Calculated properties

DFT-r2SCAN predicts that a pair made of a magnesium dopant on an aluminum site and a vacancy on the aluminum sublattice in corundum (alumina) (ground-state configuration in each charge state) (remark: the pair may not be bound; not checked against measurements) has a relaxation volume in charge state -2 with the Fermi level at the valence band maximum of 9.0 Å^3 and a ΔV_rel (q = -2, EF = EC) of -6.9 Å^3.
r2SCAN+rVV10 gives a bilayer of WSiGeN4 (N-Si-N-W-N-Ge-N from the bottom) on WSi2N4 in AbBcBbA CbBaBbC stacking (stacking written from the bottom layer up, anion sites capitalized, lattice mismatch fully accommodated by strain) (remark: not checked against measurements) an energy of this stacking minus that of AbBcBbA BaAcAaB stacking of 44.85 meV per unit cell, a perpendicular distance between facing atomic planes of neighbouring layers of 3.127 Å, a potential step ΔV (upper minus lower vacuum) of -553.6 mV, a wavenumber of the rigid-layer shear mode of 7.9 cm⁻¹, an interlayer breathing mode frequency in the rigid-layer approximation of 25.6 cm⁻¹ and a bottom-to-top interlayer electron transfer Δn of 0.00 ×10¹² cm⁻².
rev-vdW-DF2 gives an ordered monolayer of the aminosilane C12H29NSi (O-H* + R-SiMe2(NMe2) → O-SiMe2R* + HNMe2, R = octyl) on hydroxylated monoclinic HfO2(001) with 7.6 bridging OH per nm² (packing density 2.53 molecules/nm², 2 per supercell) (remark: this kind of calculation missed its lab check) a monolayer thickness d between the uppermost atoms of the uncoated substrate and of the molecules, neglecting H of 7.7 Å.
PBEsol on HSE06 geometries predicts that a pair made of a fluorine dopant on an oxygen site and a vacancy on the oxygen sublattice in zircon-type ZrSiO4 (charge -2, spin 1/2, about Cs symmetry, nucleus: Si with 4 O at 1.63 to 1.67 Å, 2.8 Å from the atom with the most spin) (remark: the isotropic part lacks core polarization) has a ²⁹Si a_iso of 4.10 MHz and a ²⁹Si anisotropic HFCC A_aniso (A∥ = A_iso + 2A_aniso) of 0.44 MHz.
r2SCAN+rVV10 gives the reaction Si-H* + AlCl3 → Si-AlCl2* + HCl (ligand exchange on a hydrogen-ended surface) on hydrogen-terminated (100) surface of Si0.5Ge0.5 (2×1 reconstruction, one H per dimer atom) (A = 1.22 nm² per surface cell) (remark: one random arrangement of the alloy) a transition-state interatomic distance of the H–Cl bond made in the reaction of 1.43 Å, a transition-state interatomic distance of the Al–Si bond made in the reaction of 2.48 Å, a d(Si–H) at the TS (bond cleaved) of 2.15 Å, a d(Al–Cl) at the TS (bond cleaved) of 2.38 Å and a lower bound on the imaginary mode frequency at the first-order saddle point of 439 cm⁻¹.
r2SCAN ΔSCF gives a pair made of a fluorine dopant on an oxygen site and a magnesium dopant on a zirconium site in monoclinic zirconia (charge -1, on the O site with 3 Zr at 2.05 to 2.16 Å, atom: Mg with 6 O at 2.02 to 2.51 Å and 1 F at 2.17 Å, part of the defect) (remark: such values missed their lab check, which had only other elements; the frozen core may make Mg's shifts 10 to 20% too large) a ΔEB(Mg 2p) relative to Mg_Zr (q = -2) of 0.39 eV, a Mg 2p BE shift due to initial-state effects, relative to the Mg-on-Zr defect at q = -2 of 0.35 eV and a final-state component of the Mg 2p CLS (vs. Mg_Zr with q = -2) of 0.04 eV.
r2SCAN+rVV10 gives a zero-bias junction of FE Hf0.5Zr0.5O2(001) (Pca2_1) with O-terminated IrO2(100) on both sides (8 cation planes thick, ordered alloy, rutile IrO2 strained to fit the film, abrupt single-domain model, polarization counted from cubic fluorite, with 1 O added for each outermost cation at its top interface, polarized toward the top interface, at the interface that the polarization points away from) (remark: not checked against measurements) an interlayer spacing between the last cation layer of the film and the first electrode layer of 1.83 Å, a rumpling of the electrode's first atomic plane of 0.34 Å, a total Bader charge in the interface-side half of the electrode slab of 0.06 e/nm², a mean O Bader charge (outermost O sites of the film) of -1.02 e and a signed distance from the film's outermost cation plane to its outermost oxygen atom (outward positive) of 1.65 Å.
r2SCAN+rVV10 gives the etch step (*Ge)(*GeH)2Ge(CH3) + HCl(g) → (*Ge)(*GeH)GeCl(CH3) + *GeH2 (HCl breaking the Ge-Ge chain bond) on (110)-oriented germanium in which every top surface atom carries one H atom (simulation cell of 1.36 nm²) a zero-point vibrational energy (ZPVE) correction to the barrier height from the adsorbed state of -0.04 eV, a ΔZPE (separated reactants → TS) of -0.02 eV, a ZPE correction to the reactant adsorption energy of 0.02 eV and a ZPE correction to ΔE_rxn (product relative to separated reactants) of 0.04 eV.
DFT-PBEsol gives Au-doped Σ19 (116)[1-10] symmetric tilt grain boundary in bcc Mo (one impurity atom per 0.61 nm²) (remark: the same calculation in r2SCAN missed its lab check) a segregation energy at the most stable site, relative to a substitutional site in bulk Mo (negative = favorable segregation) of -1.29 eV.
r2SCAN+rVV10 gives a top Al atom (originally bonded to 6 F) carrying 3 SCH3 (the surface has 3 F fewer) on (01-12) surface of α-AlF3 at its hexacoordinate site (surface area of 1.92 nm² per cell) (remark: a state may be metastable) a Bader net atomic charge (NAC) of Al of 2.48 e, a Q_Bader(ligands, total) of -2.15 e, an outward displacement of the Al atom of 0.73 Å, a length of the shortest bond between Al and a surface atom of 1.80 Å and a remaining surface coordination of the Al atom, ligands excluded of 2.
DFT-HSE06 gives Al on Si's site next to B on Si's site in Si2N2O (space group Cmc21) (in its lowest form at each charge) (remark: the supercell may bias an open shell's anisotropy; not checked against measurements) a lowest eigenvalue of the elastic dipole tensor in charge state +1, with the Fermi level at the VBM (positive for lattice expansion) of -8.2 eV, an intermediate principal value of the elastic dipole tensor (positive = expansive) for charge state +1, Fermi level at the VBM of -5.2 eV and an elastic dipole tensor, max. principal value (q = +1, EF at VBM, > 0 for expansion) of 0.7 eV.
PBE0-D3(BJ)/SMD//B3LYP-D4 with no outer waters gives the aqueous conversion of [Hf(C5H7O2)2(OH)2(H2O)] (pentagonal bipyramidal, singlet, ligand bound by 4 carbonyl O) to [Hf(C5H7O2)2(OH)2] (octahedral, singlet, ligand bound by 4 carbonyl O) (balanced by liquid water; ligand, in any protonation state: acetylacetonate) (remark: not checked against measurements) a change in standard Gibbs free energy at 25 °C of -23.0 kJ/mol.